Simulation summary

transition state 2 for oxidative attack of aqueous H₂SO₅ on the Si-Ge bond of the SiGe model cluster SiH(OH)₂-GeH₃, 3 further explicit waters, etchant at 1 mol/L, its parts already together, multistep oxidation; at this point: H transfer | ωB97M-V/SMD//B3LYP-D4 | Wiberg bond index of the Si–Ge bond to the leaving group 0.90 | q_IAO(central Si) 1.23 e | intrinsic atomic orbital (IAO) charge of the departing germanium 0.18 e
the transition state in the aqueous cleavage of the Si-Ge bond of SiH2(GeH3)-GeH3 (a cluster model of SiGe) by water, no further explicit waters, etchant at 1 mol/L, direct path with no adduct; at this point: Si-O forms, Si-Ge breaks and H transfer | ωB97M-V/SMD//B3LYP-D4 | Wiberg bond index of the Si–Ge bond to the leaving group 0.31 | q_IAO(central Si) 0.72 e | intrinsic atomic orbital (IAO) charge of the departing germanium -0.27 e | WBI of the forming Si–O bond 0.49
TS1 (aqueous Si–Ge cleavage by OH⁻, Si(OH)₃-Ge(SiH₃)₃ cluster model of SiGe), 3 further explicit waters, etchant at 1 mol/L, associative path; at this point: Si-O forms and H transfer | ωB97M-V/SMD//B3LYP-D4 | Wiberg bond index of the Si–Ge bond to the leaving group 0.83 | q_IAO(central Si) 1.59 e | intrinsic atomic orbital (IAO) charge of the departing germanium -0.37 e | WBI of the forming Si–O bond 0.22
first transition state in the aqueous cleavage of the Si-Ge bond of SiH2-Ge on an edge of a ten-atom cage cut from silicon and capped with H, as on a (100) face, with Si elsewhere (a cluster model of SiGe) by OH⁻, 3 further explicit waters, etchant at 1 mol/L, direct path with no adduct; at this point: Si-O forms, Si-Ge breaks and H transfer | ωB97M-V/SMD//B3LYP-D4 | Wiberg bond index of the Si–Ge bond to the leaving group 0.80 | q_IAO(central Si) 0.47 e | intrinsic atomic orbital (IAO) charge of the departing germanium -0.20 e | WBI of the forming Si–O bond 0.23
the first intermediate in the aqueous cleavage of the Si-Ge bond of SiH(GeH3)(OH)-GeH3 (a cluster model of SiGe) by HF2⁻ with NH4⁺, 3 further explicit waters, etchant at 1 mol/L, its parts already together, associative path; at this point: adduct | ωB97M-V/SMD//B3LYP-D4 | Wiberg bond index of the Si–Ge bond to the leaving group 0.72 | q_IAO(central Si) 1.02 e | intrinsic atomic orbital (IAO) charge of the departing germanium -0.04 e | WBI of the newly formed Si–F bond 0.38
the first transition state in the aqueous oxidation of the Si-Ge bond of Si(GeH3)(OH)2-GeH3 (a cluster model of SiGe) by H2O2, 6 further explicit waters, etchant at 1 mol/L, multistep oxidation; at this point: Si-O forms and H transfer | ωB97M-V/SMD//B3LYP-D4 | Wiberg bond index of the Si–Ge bond to the leaving group 0.89 | q_IAO(central Si) 1.16 e | intrinsic atomic orbital (IAO) charge of the departing germanium 0.14 e | WBI of the forming Si–O bond 0.37
second transition state (TS2) of Si–Ge bond oxidation by the HO₂⁻ anion in water, SiH₂(GeH₃)–GeH₃ SiGe model cluster, 2 further explicit waters, etchant at 1 mol/L, multistep oxidation; at this point: Ge-O forms, Si-Ge breaks, O-O breaks and H transfer | ωB97M-V/SMD//B3LYP-D4 | Wiberg bond index of the Si–Ge bond to the leaving group 0.60 | q_IAO(central Si) 0.65 e | intrinsic atomic orbital (IAO) charge of the departing germanium 0.06 e
the first transition state in the aqueous oxidation of the Si-Ge bond of SiH(GeH3)(OH)-GeH3 (a cluster model of SiGe) by H2O2 with F⁻, 3 further explicit waters, etchant at 1 mol/L, its parts already together, multistep oxidation; at this point: Si-O forms and H transfer | ωB97M-V/SMD//B3LYP-D4 | Wiberg bond index of the Si–Ge bond to the leaving group 0.92 | q_IAO(central Si) 0.84 e | intrinsic atomic orbital (IAO) charge of the departing germanium 0.15 e | WBI of the forming Si–O bond 0.23
first intermediate of Si–Ge bond scission in SiH₂(GeH₃)-GeH₃ (SiGe cluster model) by aqueous HF₂⁻, no further explicit waters, etchant at 1 mol/L, associative path; at this point: adduct | ωB97M-V/SMD//B3LYP-D4 | Wiberg bond index of the Si–Ge bond to the leaving group 0.95 | q_IAO(central Si) 0.63 e | intrinsic atomic orbital (IAO) charge of the departing germanium 0.17 e | WBI of the newly formed Si–F bond 0.37